Computed values

Task: estimate the r2SCAN result for anti-CdI2-type Ta2C (+3.38% [1-100]/[0001] shear strain).
Answer: refractive index at a wavelength of 589 nm 3.550 and refractive index at a wavelength of 193 nm 2.113

Q: What does GFN1-xTB (tight binding) give for Ga4SbAs3 (Cm) (+3% uniaxial strain along [001])?
A: The strain energy is 5.261 meV per atom and the longitudinal stress in uniaxial tension (+) or compression (−) is 2.222 GPa.

Q: What does HSE06 give for triclinic Li2HgSiSSe3 (P1) (P1 configuration, 50% heteroatomic pairs)?
A: The volume is 23.2 Å^3/atom.

Task: estimate the PBEsol result for YAgSe2 (R-3m).
Answer: θ_D from the mean sound velocity 204.2 K

Q: What does LDA give for wurtzite ZnTe (+1% [11-20] uniaxial strain)?
A: The direction-averaged hole mass m_h (harmonic mean) is 0.239 m_e, the strain energy is 0.519 meV per atom and the longitudinal stress in uniaxial tension (+) or compression (−) is 0.595 GPa.
Experimentally, unstrained ZnTe (F-43m) has a hole mass of 0.65 m_e (298 K).

Q: What does HSE06 give for BaTaIrO6 (P312)?
A: The maximum local spin moment is 1.282 μ_B.

Task: estimate the PBEsol+DMFT result for orthorhombic CrRhNi2 (F222) (-2.4% (001) biaxial strain).
Answer: largest lasting magnetic moment of any d shell in the paramagnetic regime 1.488 μ_B, maximum short-time (τ = 0) d-shell moment 2.559 μ_B and effective mass enhancement 2.259

Task: estimate the optB88-vdW result for hexagonal ordered Hf0.5Zr0.5CuGa (P-6m2).
Answer: computed bandgap energy 0.00 eV

Task: estimate the optB88-vdW result for monoclinic BaSr2MgTe4 (P2/m) (remark: doubtful).
Answer: effective mass of electrons 0.18 m_e

Task: estimate the PBEsol result for hexagonal K2In (P6/mmm).
Answer: θ_D from the mean sound velocity 122.7 K

Q: What does PET-OMat-S (machine-learned potential) give for tetragonal Co2PtNi (P4/mmm) (-0.8% (001) biaxial strain)?
A: The volume is 12.1 Å^3/atom.

Task: estimate the HSE06 result for Ta3Cu (Cmmm) (at 8 GPa).
Answer: computed bandgap energy 0.00 eV

Task: estimate the HSE06 result for rhombohedral FeIr2Zn (R-3m) (tetrahedral spin order).
Answer: maximum local spin moment 3.435 μ_B

Q: What does GW (G0W0 from HSE06) give for orthorhombic ordered AuAl0.5Ga0.5Se2 (I222) (same cell size and shape as Au2AlGaS4)?
A: The computed minimum direct energy gap is 1.066 eV.

Task: estimate the r2SCAN+D3(BJ) result for triclinic HfPtS4 (P1) (at 1.5 GPa).
Answer: unit-cell edge length a 6.688 Å, unit-cell edge length b 6.881 Å, lattice constant c 10.92 Å, density 6.990 g cm⁻³, avg. NN distance r_NN 2.419 Å and minimum distance from Hf to its nearest neighbors 2.454 Å

Q: What does SCAN+rVV10 give for orthorhombic NiO2F (C222_1) (remark: doubtful: it includes the strain energy of another functional's geometry)?
A: The formation energy from the elements is -0.94 eV atom⁻¹.

Task: estimate the PET-MAD-S 1.6 (machine-learned potential) result for monoclinic RuPd2NiSi4 (Pm) (-1% [010] uniaxial strain).
Answer: volume 13.6 Å^3/atom

Task: estimate the HSE06 result for orthorhombic ZrNbSi4C6 (Pmm2).
Answer: computed bandgap energy 0.00 eV

Task: estimate the WC result for PdAu2In (P3m1) (-0.75% uniaxial strain along [11-20]).
Answer: computed bandgap energy 0.00 eV

Q: What does r2SCAN give for rhombohedral SrSnZr2O6 (R3) (remark: doubtful: two programs disagree under PBEsol)?
A: The formation energy from the elements is -3.11 eV atom⁻¹.

Q: What does r2SCAN give for trigonal Ga4Al2As3Sb3 (P3m1) (+3% (0001) biaxial strain)?
A: The strain energy is 18.56 meV per atom and the mean in-plane normal stress in the tension-positive convention is 3.664 GPa.

Q: What does HSE06 give for monoclinic In2Si2O7 (P2_1/m) (+1.5% [100] uniaxial strain)?
A: The computed bandgap energy is 4.14 eV.

Q: What does HSE06 give for Ag7Cu (Cmmm)?
A: The volume is 17.0 Å^3/atom.

Task: estimate the PBEsol result for tetragonal MnPd4CuGa2 (P4/mmm) (at 3 GPa).
Answer: dilatation ΔV/V -1.659 %

Task: estimate the HISS result for rhombohedral Ga7P2As4Sb (R3m).
Answer: computed minimum direct energy gap 0.856 eV

Q: What does PBE0 give for C17H22B10 (P-1) (at 2 GPa)?
A: The computed bandgap energy is 3.25 eV.

Task: estimate the PET-MAD-S 1.6 (machine-learned potential) result for tetragonal TaW7 (I4/mmm).
Answer: wavenumber of the lowest-lying optical phonon at the Brillouin zone centre (negative if imaginary) 119.1 cm⁻¹

Task: estimate the PBEsol result for CuFeBi (P4/nmm) (+1.6% uniaxial strain along [001], other dimensions held).
Answer: total magnetic moment per atom 0.81 Bohr magnetons per atom

Q: What does HSE06 give for rhombohedral NbSn2S3Se3 (R3) (remark: doubtful: it includes the strain energy of another functional's geometry)?
A: The formation energy from the elements is -0.56 eV atom⁻¹.

Task: estimate the r2SCAN result for 2H-LiTaS2 (P63/mmc) (-0.5% uniaxial strain along [1-100]).
Answer: direction-averaged hole mass m_h (harmonic mean) 0.563 m_e, strain energy 0.275 meV per atom and longitudinal stress in uniaxial tension (+) or compression (−) -1.034 GPa

Task: estimate the EAM (force field) result for monoclinic Fe3Co6Ni2Pd4 (Cm) (Cm configuration, 33% heteroatomic pairs).
Answer: volume 12.4 Å^3/atom

Q: What does rev-vdW-DF2 give for trigonal GeBi2Sb2Te7 (P3m1)?
A: The formation energy from the elements is -0.16 eV atom⁻¹.